DFT results

- bare Ru(0001), tetrakis(ethylmethylamido)hafnium adsorbed on a full inhibitor layer of bis(dimethylamino)dimethylsilane (bound by SiMe2(NMe2)2 → SiC6H17N2* + ½ H2; 1.9 per nm²), 1.57 nm² cell: r2SCAN+rVV10 shortest distance from the molecule's Hf to an inhibitor's H 3.20 Å, height of the precursor's Hf above the undisturbed layer's top heavy atom 2.5 Å, net Bader charge of the adsorbed molecule 0.00 e